Calculated properties

Calculations on F₅GdRb₂ [Pnma, No. 62] with r²SCAN yield a Rb 4p orbital occupancy per atom of 6.0, a DOS-weighted average of E − E_VBM over occupied Rb 4p states of -7.06 eV, a Gd 5d orbital occupancy per atom of 1.0, a DOS-weighted average of E − E_VBM over occupied Gd 5d states of -2.02 eV, a Gd 4f orbital occupancy per atom of 7.1 and a DOS-weighted average of E − E_VBM over occupied Gd 4f states of -0.70 eV.
With r²SCAN+rVV10, we obtain for InP₃Rb₆S₁₄ [C2/c, No. 15] a S 3p orbital occupancy per atom of 4.7 and a DOS-weighted average of E − E_VBM over occupied S 3p states of -2.35 eV.
With r²SCAN, we obtain for Li₂S₄SnZn [Pc, No. 7] a Zn 3d orbital occupancy per atom of 10, a DOS-weighted average of E − E_VBM over occupied Zn 3d states of -5.63 eV, a Sn 5s orbital occupancy per atom of 1.1, a DOS-weighted average of E − E_VBM over occupied Sn 5s states of -7.93 eV, a Sn 5p orbital occupancy per atom of 2.0 and a S 3p orbital occupancy per atom of 5.0.
With r²SCAN, we obtain for Mg2PtZn6 [C2/m] a Pt 5d orbital occupancy per atom of 9.4, a Pt 5d-band center vs. EF (occupied states) of -3.56 eV, a Zn 3d orbital occupancy per atom of 10 and a Zn 3d-band center vs. EF (occupied states) of -7.73 eV.
Calculations on AlCo₅ [C2/m, No. 12] with r²SCAN yield a Co 3d orbital occupancy per atom of 7.7, a Co 3d-band center vs. EF (occupied states) of -3.07 eV, an Al 3p orbital occupancy per atom of 2.7 and an Al 3p-band center vs. EF (occupied states) of -4.40 eV.
Calculations on Ag₅BiPd₆ [Cmmm, No. 65] with r²SCAN yield a Pd 4d orbital occupancy per atom of 9.5, a Pd 4d-band center vs. EF (occupied states) of -2.30 eV, an Ag 4d orbital occupancy per atom of 9.8, an Ag 4d-band center vs. EF (occupied states) of -4.33 eV, a Bi 6s orbital occupancy per atom of 1.7 and a Bi 6s-band center vs. EF (occupied states) of -11.50 eV.
Calculations on BaBr₆InNp [P-31c, No. 163] with r²SCAN+U yield a Ba 5p orbital occupancy per atom of 6.0, a DOS-weighted average of E − E_VBM over occupied Ba 5p states of -12.51 eV, an In 5s orbital occupancy per atom of 2.0, a DOS-weighted average of E − E_VBM over occupied In 5s states of -2.51 eV, an In 5p orbital occupancy per atom of 0.7 and a Np 6d orbital occupancy per atom of 1.7.
Calculations on C14H14N12O6Zn [P-1] with r²SCAN+rVV10 yield a Zn 3d orbital occupancy per atom of 10, a DOS-weighted average of E − E_VBM over occupied Zn 3d states of -3.85 eV, a C 2p orbital occupancy per atom of 2.5, a DOS-weighted average of E − E_VBM over occupied C 2p states of -5.45 eV, an O 2p orbital occupancy per atom of 4.9 and a DOS-weighted average of E − E_VBM over occupied O 2p states of -3.23 eV.
With r²SCAN, we obtain for Ga₃GePdRhSc₃ [P-6, No. 174] a Ga 4s orbital occupancy per atom of 1.2, a Ga 4s-band center vs. EF (occupied states) of -6.69 eV, a Ga 4p orbital occupancy per atom of 2.3, a Ga 4p-band center vs. EF (occupied states) of -3.09 eV, a Ge 4s orbital occupancy per atom of 1.3 and a Ge 4s-band center vs. EF (occupied states) of -8.88 eV.
Calculations on As₄Hf₃NiPd₃ [Pm, No. 6] with r²SCAN yield an As 4s orbital occupancy per atom of 1.5, an As 4s-band center vs. EF (occupied states) of -12.18 eV, an As 4p orbital occupancy per atom of 3.7 and an As 4p-band center vs. EF (occupied states) of -4.30 eV.
Calculations on AgAl8 [I4/mmm] with r²SCAN yield an Ag 4d orbital occupancy per atom of 9.7, an Ag 4d-band center vs. EF (occupied states) of -6.09 eV, an Al 3p orbital occupancy per atom of 2.1 and an Al 3p-band center vs. EF (occupied states) of -4.45 eV.
With r²SCAN, we obtain for LaNiRhZn [R3m, No. 160] a Rh 4d orbital occupancy per atom of 8.6, a Rh 4d-band center vs. EF (occupied states) of -2.35 eV, a Zn 3d orbital occupancy per atom of 9.9 and a Zn 3d-band center vs. EF (occupied states) of -7.17 eV.
Calculations on Cl₆CuFr₂Mo [Fm-3m, No. 225] with r²SCAN+U+rVV10 yield a Cu 3d orbital occupancy per atom of 9.8, a DOS-weighted average of E − E_VBM over occupied Cu 3d states of -0.50 eV, a Mo 4d orbital occupancy per atom of 4.5, a DOS-weighted average of E − E_VBM over occupied Mo 4d states of -3.58 eV, a Cl 3p orbital occupancy per atom of 5.6 and a DOS-weighted average of E − E_VBM over occupied Cl 3p states of -3.34 eV.
With r²SCAN+rVV10, we obtain for Ag₆Cl₁₂Ti [R-3, No. 148] an Ag 4d orbital occupancy per atom of 9.7, an Ag 4d-band center vs. EF (occupied states) of -2.67 eV, a Ti 3d orbital occupancy per atom of 2.4, a Cl 3p orbital occupancy per atom of 5.5 and a Cl 3p-band center vs. EF (occupied states) of -3.06 eV.
With r²SCAN, we obtain for LaPdGe2 [Immm] a Ge 4s orbital occupancy per atom of 1.4, a Ge 4s-band center vs. EF (occupied states) of -8.56 eV, a Ge 4p orbital occupancy per atom of 2.7 and a Ge 4p-band center vs. EF (occupied states) of -2.87 eV.
Calculations on Co₃La₂Si₅ [Ibam, No. 72] with r²SCAN yield a Si 3p orbital occupancy per atom of 2.8 and a Si 3p-band center vs. EF (occupied states) of -3.51 eV.
With r²SCAN+rVV10, we obtain for Bi₂LaPd₂ [P2₁/m, No. 11] a La 5d orbital occupancy per atom of 2.0, a La 5d-band center vs. EF (occupied states) of -2.28 eV, a La 4f orbital occupancy per atom of 0.2, a La 4f-band center vs. EF (occupied states) of -1.61 eV, a Pd 4d orbital occupancy per atom of 9.3 and a Pd 4d-band center vs. EF (occupied states) of -3.26 eV.
With r²SCAN+rVV10, we obtain for C34H24F6MnN4O8 [P-1] a C 2p orbital occupancy per atom of 2.4, a DOS-weighted average of E − E_VBM over occupied C 2p states of -6.35 eV, an O 2p orbital occupancy per atom of 4.7, a DOS-weighted average of E − E_VBM over occupied O 2p states of -5.34 eV, a F 2p orbital occupancy per atom of 5.0 and a DOS-weighted average of E − E_VBM over occupied F 2p states of -7.39 eV.
Calculations on AsHfSbZr [P-3m1, No. 164] with r²SCAN yield a Hf 5d orbital occupancy per atom of 3.2, a Hf 5d-band center vs. EF (occupied states) of -3.04 eV, a Zr 4d orbital occupancy per atom of 3.2, a Zr 4d-band center vs. EF (occupied states) of -2.77 eV, a Sb 5s orbital occupancy per atom of 1.5 and a Sb 5s-band center vs. EF (occupied states) of -9.97 eV.
Calculations on Cl₄H₂Ni₅O₁₆Se₆ [C2/c, No. 15] with r²SCAN+U yield a Cl 3p orbital occupancy per atom of 5.6, a DOS-weighted average of E − E_VBM over occupied Cl 3p states of -1.53 eV, an O 2p orbital occupancy per atom of 4.9 and a DOS-weighted average of E − E_VBM over occupied O 2p states of -3.52 eV.
Calculations on Br₂ClSrTl [Cmcm, No. 63] with r²SCAN+rVV10 yield a Tl 6s orbital occupancy per atom of 2.0, a DOS-weighted average of E − E_VBM over occupied Tl 6s states of -3.04 eV, a Tl 6p orbital occupancy per atom of 0.8, a Br 4p orbital occupancy per atom of 5.6, a DOS-weighted average of E − E_VBM over occupied Br 4p states of -1.25 eV and a Cl 3p orbital occupancy per atom of 5.7.
Calculations on CrK₃Pu₃S₈ [R-3m, No. 166] with r²SCAN+rVV10 yield a K 3p orbital occupancy per atom of 6.0, a K 3p-band center vs. EF (occupied states) of -14.19 eV, a Cr 3d orbital occupancy per atom of 4.6, a Cr 3d-band center vs. EF (occupied states) of -2.63 eV, a Pu 6d orbital occupancy per atom of 2.1 and a Pu 5f orbital occupancy per atom of 5.2.
Calculations on BaPt2GeSb [P21/m] with r²SCAN yield a Ba 5p orbital occupancy per atom of 6.0, a Ba 5p-band center vs. EF (occupied states) of -13.26 eV, a Pt 5d orbital occupancy per atom of 9.1, a Pt 5d-band center vs. EF (occupied states) of -3.42 eV, a Ge 4s orbital occupancy per atom of 1.6 and a Ge 4s-band center vs. EF (occupied states) of -8.56 eV.
Calculations on C13H17Cl2NO [P21] with r²SCAN+rVV10 yield a C 2p orbital occupancy per atom of 2.8, a DOS-weighted average of E − E_VBM over occupied C 2p states of -4.52 eV, a H 1s orbital occupancy per atom of 0.7, a DOS-weighted average of E − E_VBM over occupied H 1s states of -5.05 eV, an O 2p orbital occupancy per atom of 4.6 and a DOS-weighted average of E − E_VBM over occupied O 2p states of -3.28 eV.
Calculations on AgBr₂ClCs₄ [P2/m, No. 10] with r²SCAN+rVV10 yield a Cs 5p orbital occupancy per atom of 6.0, a DOS-weighted average of E − E_VBM over occupied Cs 5p states of -8.63 eV, an Ag 4d orbital occupancy per atom of 10, a DOS-weighted average of E − E_VBM over occupied Ag 4d states of -2.94 eV, a Br 4p orbital occupancy per atom of 5.8 and a DOS-weighted average of E − E_VBM over occupied Br 4p states of -2.63 eV.
With r²SCAN+U, we obtain for Ba₃MnO₉Sn₂ [P-3m1, No. 164] a Sn 5p orbital occupancy per atom of 0.9, a DOS-weighted average of E − E_VBM over occupied Sn 5p states of -4.11 eV, an O 2p orbital occupancy per atom of 5.2 and a DOS-weighted average of E − E_VBM over occupied O 2p states of -1.86 eV.
Calculations on Ag₂Br₆RhTl [R-3, No. 148] with r²SCAN+rVV10 yield a Tl 6s orbital occupancy per atom of 1.9, a DOS-weighted average of E − E_VBM over occupied Tl 6s states of -4.20 eV, a Tl 6p orbital occupancy per atom of 0.9, an Ag 4d orbital occupancy per atom of 9.9, a DOS-weighted average of E − E_VBM over occupied Ag 4d states of -2.27 eV and a Rh 4d orbital occupancy per atom of 7.8.
Calculations on Ba₃Ca₂Mo₂O₁₂Sr [P-4m2, No. 115] with r²SCAN yield a Ba 5p orbital occupancy per atom of 5.9, a DOS-weighted average of E − E_VBM over occupied Ba 5p states of -10.83 eV, a Mo 4d orbital occupancy per atom of 3.3, a DOS-weighted average of E − E_VBM over occupied Mo 4d states of -3.98 eV, an O 2p orbital occupancy per atom of 5.1 and a DOS-weighted average of E − E_VBM over occupied O 2p states of -1.80 eV.
With r²SCAN, we obtain for K2SbF5 [Cmcm] a K 3p orbital occupancy per atom of 6.0, a DOS-weighted average of E − E_VBM over occupied K 3p states of -11.39 eV, a Sb 5s orbital occupancy per atom of 1.6, a DOS-weighted average of E − E_VBM over occupied Sb 5s states of -5.23 eV, a Sb 5p orbital occupancy per atom of 1.3 and a DOS-weighted average of E − E_VBM over occupied Sb 5p states of -3.74 eV.
With r²SCAN, we obtain for Mg2CoRuAs2 [Ibam] a Co 3d orbital occupancy per atom of 8.0, a Co 3d-band center vs. EF (occupied states) of -1.89 eV, a Ru 4d orbital occupancy per atom of 7.6, a Ru 4d-band center vs. EF (occupied states) of -2.67 eV, an As 4s orbital occupancy per atom of 1.7 and an As 4s-band center vs. EF (occupied states) of -12.26 eV.
With r²SCAN+rVV10, we obtain for Hg₃MgTe₄ [P-43m, No. 215] a Hg 5d orbital occupancy per atom of 10, a DOS-weighted average of E − E_VBM over occupied Hg 5d states of -6.79 eV, a Te 5s orbital occupancy per atom of 1.9, a DOS-weighted average of E − E_VBM over occupied Te 5s states of -11.05 eV, a Te 5p orbital occupancy per atom of 5.0 and a DOS-weighted average of E − E_VBM over occupied Te 5p states of -2.17 eV.
With r²SCAN, we obtain for RhRu₃Si₄Yb₂ [P-4m2, No. 115] a Rh 4d orbital occupancy per atom of 8.4, a Rh 4d-band center vs. EF (occupied states) of -3.20 eV, a Si 3p orbital occupancy per atom of 2.7 and a Si 3p-band center vs. EF (occupied states) of -3.59 eV.